First-principles data

DFT (r2SCAN) run on TbTeF [P213] finished: energy of formation = -2.88 eV/atom
DFT (r2SCAN) run on Zn2HfSnN4 [P21] finished: energy of formation = -0.59 eV/atom
DFT-PBEsol run on hexagonal B2Ta finished: energy of formation = -0.72 eV/atom; vs experiment: formation enthalpy = -209.2 kJ/mol, or -0.7227 eV/atom (hexagonal, 298 K)
DFT (r2SCAN) run on C3Cr2Nb2 [#12] finished: energy of formation = -0.38 eV/atom
DFT (r2SCAN) run on As4Si2W [#187] finished: energy of formation = -0.08 eV/atom
r2SCAN+rVV10 run on TlBiS4 [P4/nbm] finished: energy of formation = -0.29 eV/atom
DFT (r2SCAN) run on LiNi2Si [#225] finished: energy of formation = -0.48 eV/atom
DFT (r2SCAN) run on S3Si2Te [#5] finished: energy of formation = -0.55 eV/atom
DFT (r2SCAN) run on AgCuGeMgTe4 [#82] finished: energy of formation = -0.31 eV/atom
HSE06+D3 run on BiCdIO2 [#62] finished: energy of formation = -1.04 eV/atom
r2SCAN+U run on Tl3Cu5O4 [P21/c] finished: energy of formation = -0.59 eV/atom
r2SCAN+D4 run on Pt2S4Th [#88] finished: energy of formation = -1.25 eV/atom
hybrid DFT (HSE06) run on ZnSb2Te [R3m] finished: energy of formation = -0.22 eV/atom
r2SCANh run on LiAlTiO4 [Imma] finished: energy of formation = -3.13 eV/atom
DFT (r2SCAN) run on Ag3Au2Rb [#191] finished: energy of formation = -0.11 eV/atom
DFT (r2SCAN) run on Si10Ta2W3 [#139] finished: energy of formation = -0.34 eV/atom